Computed values

formula; space group; method; optical reflectivity R at 450 nm [%]; optical reflectivity R at 550 nm [%]; optical reflectivity R at 633 nm [%]; optical reflectivity R at 650 nm [%]
cubic Co₄TiZr; F-43m; DFT (r2SCAN); 58; 56; 60; 61
TmCu2Ge2; I4/mmm; DFT (r2SCAN); 48; 48; 51; 53
tetragonal Sn₄GaCu₃Sr₂; P-4m2; DFT (r2SCAN); 49; 54; 52; 52
tetragonal BiIn₃Pd₄Ba₂; P-4m2; DFT (r2SCAN); 38; 64; 73; 74
Zr2Ti2C3; C2/m; DFT (r2SCAN); 41; 44; 42; 42
orthorhombic CoTiP; Pnma; DFT (r2SCAN); 53; 50; 56; 56
hexagonal WMgB₄; P6/mmm; DFT (r2SCAN); 41; 44; 57; 59
monoclinic PtPd₂Sr₂; C2/c; DFT (r2SCAN); 46; 45; 47; 46